Calculated properties

germanium tetrahydride (space group I-43m, #217) | r²SCAN+rVV10 | net magnetization: 0.0 μB per atom
CsAs4O6Cl (space group P6/mmm, #191) | r²SCAN+rVV10 | binding energy of the indirect exciton with lattice screening: 0.3159 eV | Eb (lowest exciton, electronic + ionic screening): 0.3159 eV | phonon-screened radius of the lowest exciton: 3.9 Å | relative reduction in the lowest exciton's binding energy due to phonon screening: 43 % | energy below which phonons contribute 90% of the ionic screening: 88 meV
BaSbO3 (space group R-3, #148) | r2SCAN | electronic dielectric constant: 5.97 | lowest optical phonon frequency at Γ: 17 cm⁻¹ | max. Gamma-point phonon frequency (incl. LO/TO splitting): 606 cm⁻¹ | average frequency of the IR-active modes: 128 cm⁻¹
potassium tetracyanothallate(III) (space group I41/a, #88) | r2SCAN | density: 2.79 g/cc | ΔE vs. competing phases: 493 meV/atom | atomisation energy per atom: 4.92 eV per atom
Ag5Te2Br (space group P4/ncc) | r2SCAN | density: 7.55 g/cc | atomisation energy per atom: 2.68 eV per atom | DOS at EF: 0.004 per eV per atom
silver hexacyanoiridate (space group Cm, #8), NM calculation | r2SCAN | average volume per atom: 21 A^3/atom
Cs4OCl2 (space group I4/mmm, #139) | the Bethe-Salpeter equation (on r²SCAN's bands) | BSE binding energy of the lowest singlet exciton: 0.613 eV | singlet–triplet energy gap ΔEST: 2.9 meV
Sr2Be2AsP3 (space group Imm2, #44) | HSE06 | calculated VBM–CBM gap: 0.4 eV
PtPo2 (space group P-3m1, #164) | PBEsol | logarithmic average phonon frequency ω_log: 8.8 meV | London penetration depth λL in the clean limit: 44 nm | ξ_clean: 6617 nm | λ × mean-squared phonon energy: 42 meV²
Li2PtH4 (space group I4/mmm, #139) | G0W0@r²SCAN (with r²SCAN's spin-orbit coupling added) | calculated smallest direct gap from G0W0 with spin-orbit coupling: 3.91 eV | calculated offset of the smallest direct gap above the band gap in G0W0 with SOC: 0.34 eV
TlPaO4 (space group R-3m, #166) | PBEsol | net magnetization: 0.0 μB per atom
Sr3Ge2O3Te3 (space group R3m, #160) | r²SCAN+rVV10 | average volume per atom: 24 A^3/atom
Ge3Cl4F4 (space group C2, #5) | HSE06 | calculated Eg^dir: 3.74 eV
Ba2CaBr3Cl3 (space group P-62m) | HSE06 | calculated Eg^dir: 4.81 eV
TlSbO2 (space group C2/c) | r²SCAN+rVV10 | formation energy per atom: -1.2 eV per atom
MgSc2S4 (space group Fd-3m) | r2SCAN | low-frequency dielectric constant: 14